Computed values

Compound  Space group  Method  Volume [Å3/atom]
ZrHfGe2Si2  No. 5  PET-MAD-S 1.6 (machine-learned potential)  17
CoPt3GeSi3  No. 6  vdW-DF-cx  15